MS-PBEl run on GaAl2N3 (P3m1), +1% biaxial strain in the (0001) plane finished: energy relative to the unstrained cell = 2.623 meV/atom, mean in-plane stress, positive in tension = 4.334 GPa
PBEsol run on Ga5InN5As (P3m1) finished: formation energy = -0.25 eV per atom